Calculations on AlAsO4 [I-4] with derived from diffusion Monte Carlo on cohesion (with LDA's fixed nodes) and from the RPA on formation and cohesion (on r2SCAN's orbitals) yield a shortfall of the RPA's cohesive energy of 0.27 eV per atom.
With derived from diffusion Monte Carlo on cohesion (with LDA's fixed nodes) and from the RPA on formation and cohesion (on r2SCAN's orbitals), we obtain for Al4Si4C7 [R-3m] a shortfall of the RPA's cohesive energy of 0.35 eV per atom.
With derived from diffusion Monte Carlo on cohesion (with LDA's fixed nodes) and from the RPA on formation and cohesion (on r2SCAN's orbitals), we obtain for alpha-PbO2-type CaCl2 a shortfall of the RPA's cohesive energy of 0.28 eV per atom.
Calculations on AlSbO4 [P-42_1m] with derived from diffusion Monte Carlo on cohesion (with LDA's fixed nodes) and from the RPA on formation and cohesion (on r2SCAN's orbitals) yield a shortfall of the RPA's cohesive energy of 0.35 eV per atom.
With derived from diffusion Monte Carlo on cohesion (with LDA's fixed nodes) and from the RPA on formation and cohesion (on r2SCAN's orbitals), we obtain for MgB2C2 [Cmce] a shortfall of the RPA's cohesive energy of 0.35 eV per atom.
Calculations on NaLi2B3C3 [Pnma] with derived from diffusion Monte Carlo on cohesion (with LDA's fixed nodes) and from the RPA on formation and cohesion (on r2SCAN's orbitals) yield a shortfall of the RPA's cohesive energy of 0.31 eV per atom.
Calculations on monoclinic As2Te3 with derived from diffusion Monte Carlo on cohesion (with LDA's fixed nodes) and from the RPA on formation and cohesion (on r2SCAN's orbitals) yield a shortfall of the RPA's cohesive energy of 0.13 eV per atom.
Calculations on BaSi(PO4)2 [C2/m] with derived from diffusion Monte Carlo on cohesion (with LDA's fixed nodes) and from the RPA on formation and cohesion (on r2SCAN's orbitals) yield a shortfall of the RPA's cohesive energy of 0.29 eV per atom.
With derived from diffusion Monte Carlo on cohesion (with LDA's fixed nodes) and from the RPA on formation and cohesion (on r2SCAN's orbitals), we obtain for 3C-SiC [F-43m] a shortfall of the RPA's cohesive energy of 0.33 eV per atom.
With derived from diffusion Monte Carlo on cohesion (with LDA's fixed nodes) and from the RPA on formation and cohesion (on r2SCAN's orbitals), we obtain for SiO2 [P3121] a shortfall of the RPA's cohesive energy of 0.34 eV per atom.
Calculations on PF3 [P63] with derived from diffusion Monte Carlo on cohesion (with LDA's fixed nodes) and from the RPA on formation and cohesion (on r2SCAN's orbitals) yield a shortfall of the RPA's cohesive energy of 0.23 eV per atom.
With derived from diffusion Monte Carlo on cohesion (with LDA's fixed nodes) and from the RPA on formation and cohesion (on r2SCAN's orbitals), we obtain for Ba2OTe [P4/nmm] a shortfall of the RPA's cohesive energy of 0.14 eV per atom.
Calculations on NaCl-type SrSe with derived from diffusion Monte Carlo on cohesion (with LDA's fixed nodes) and from the RPA on formation and cohesion (on r2SCAN's orbitals) yield a shortfall of the RPA's cohesive energy of 0.20 eV per atom.
Calculations on SrC2 [Pa-3] with derived from diffusion Monte Carlo on cohesion (with LDA's fixed nodes) and from the RPA on formation and cohesion (on r2SCAN's orbitals) yield a shortfall of the RPA's cohesive energy of 0.30 eV per atom.
With derived from diffusion Monte Carlo on cohesion (with LDA's fixed nodes) and from the RPA on formation and cohesion (on r2SCAN's orbitals), we obtain for AlSi4C4N [R3m] a shortfall of the RPA's cohesive energy of 0.34 eV per atom.
With derived from diffusion Monte Carlo on cohesion (with LDA's fixed nodes) and from the RPA on formation and cohesion (on r2SCAN's orbitals), we obtain for MgB7 [Amm2] a shortfall of the RPA's cohesive energy of 0.38 eV per atom.
With derived from diffusion Monte Carlo on cohesion (with LDA's fixed nodes) and from the RPA on formation and cohesion (on r2SCAN's orbitals), we obtain for Mg2OF2 [R-3m] a shortfall of the RPA's cohesive energy of 0.18 eV per atom.
Calculations on B6S [Pbcm] with derived from diffusion Monte Carlo on cohesion (with LDA's fixed nodes) and from the RPA on formation and cohesion (on r2SCAN's orbitals) yield a shortfall of the RPA's cohesive energy of 0.39 eV per atom.
Calculations on antifluorite Be2C with derived from diffusion Monte Carlo on cohesion (with LDA's fixed nodes) and from the RPA on formation and cohesion (on r2SCAN's orbitals) yield a shortfall of the RPA's cohesive energy of 0.19 eV per atom.
Calculations on B13As3 [P1] with derived from diffusion Monte Carlo on cohesion (with LDA's fixed nodes) and from the RPA on formation and cohesion (on r2SCAN's orbitals) yield a shortfall of the RPA's cohesive energy of 0.40 eV per atom.
Calculations on cristobalite-type BAsO4 [I-4] with derived from diffusion Monte Carlo on cohesion (with LDA's fixed nodes) and from the RPA on formation and cohesion (on r2SCAN's orbitals) yield a shortfall of the RPA's cohesive energy of 0.34 eV per atom.
With derived from diffusion Monte Carlo on cohesion (with LDA's fixed nodes) and from the RPA on formation and cohesion (on r2SCAN's orbitals), we obtain for As2S5 [Fdd2] a shortfall of the RPA's cohesive energy of 0.16 eV per atom.
Calculations on rock salt CaO [Fm-3m] with derived from diffusion Monte Carlo on cohesion (with LDA's fixed nodes) and from the RPA on formation and cohesion (on r2SCAN's orbitals) yield a shortfall of the RPA's cohesive energy of 0.25 eV per atom.
Calculations on AsS2 [P21] with derived from diffusion Monte Carlo on cohesion (with LDA's fixed nodes) and from the RPA on formation and cohesion (on r2SCAN's orbitals) yield a shortfall of the RPA's cohesive energy of 0.06 eV per atom.